Calculated properties

HISS predicts that interstitial hydrogen in amorphous indium titanium oxide (In:Ti = 5:1) (E_F at CBM, ½H₂ as reference state, 155-atom structure no. 4) (remark: a learned potential made the glass; the activation energy is too high, to judge by measurements on In-Ga-Zn oxides) has a lowest formation energy plus long-range migration barrier (charge +1) of 0.67 eV.